DFT results

With r2SCAN+rVV10, we obtain for the band of the symmetric C-H stretch of CH3 bonded to O (2 modes per cell) at the reacting site after the step O-H* + SiPh(OMe)3 → O-SiPh(OMe)2* + MeOH on alpha-cristobalite SiO₂ (101) surface carrying 4.9 × 10¹⁴ single silanols/cm² (lateral cell size 1.6 nm²) (remark: such values missed their lab check in r2SCAN+rVV10; the product may have lower forms) a position of the band's lowest-lying mode in the harmonic approximation of 3014 cm-1 and a harmonic wavenumber of the highest mode in the band of 3020 cm-1.
Calculations on the band of the antisymmetric Si-Cl stretch of Cl bonded to Si (2 modes per cell) at the reacting site after the step SiCl2(g) + Cl* → SiCl3* (at a surface Si atom) on chlorine-terminated Si(001) 2×1 surface (lateral cell size 2.4 nm²) with r2SCAN+rVV10 (remark: the product may have lower forms) yield a position of the band's lowest-lying mode in the harmonic approximation of 578 cm-1, a harmonic wavenumber of the highest mode in the band of 593 cm-1, a band position in the harmonic approximation with the electric vector perpendicular to the surface of 579 cm-1 and a harmonic vibrational wavenumber for polarisation in the surface plane of 590 cm-1.